Simulation summary

| Crystal | Space group | Case | Theory | Result |
|---|---|---|---|---|
| ScGeBi₃Se₇ | P3m1 | - | DFT-LDA | volume per atom 25.4 Å³/atom |
| In2GaP3 | Imm2 | - | r²SCAN | lowest optical-branch frequency at the BZ center (negative for an imaginary mode) 71.08 1/cm |
| CuAsTe₂ | P4̄m2 | - | GGA-PBEsol | mean density of states in a window of roughly ±0.2 eV centred on E_F 0.287 states/eV per atom; Fermi-surface average of v_F 4.117 10⁵ m/s |
| Sc₂In₂Al₃N₇ | R3m | -2% isotropic strain within the (0001) plane | r²SCAN | hole effective mass (harmonic mean over directions) 0.633 mₑ; strain-induced change in total energy 15.20 meV per atom; avg. in-plane stress (+ = tension) -11.75 GPa |